Simulation summary

A surface Ti atom (bonded to 5 O, and to C of the adsorbate; 0.7 Å below the adsorbate-free surface's top heavy atom; one of 2 alike) beside intact adsorbed MgCp2 on clean anatase TiO<sub>2</sub>(101) (coverage 0.86 × 10¹⁴ cm⁻²) was studied in r²SCAN ΔSCF on r²SCAN+rVV10 geometries (remark: its lab check passed, but had no case like this; partly dissociated, with a bond stretched by over 18%; less sure for a transition metal in a compound), where its initial-state part of the Ti 2p3/2 shift (relative to the substrate's own line) equals -0.19 eV. Within r²SCAN ΔSCF on r²SCAN+rVV10 geometries, a Ti atom (in Cl3Ti; bonded to 3 Cl, and to 3 O of the surface) of the adsorbed product of the step O-H* + TiCl4 → O-TiCl3* + HCl on MgO(111) after surface hydroxylation, with 13.1 OH/nm² in bridging positions (coverage 1.09 × 10¹⁴ cm⁻²) (remark: not checked against measurements; the product may have lower forms; less sure for a transition metal in a compound) is found to have an initial-state part of the Ti 2p3/2 shift (relative to Ti bonded to 4 Cl in gaseous TiCl4) of -3.38 eV.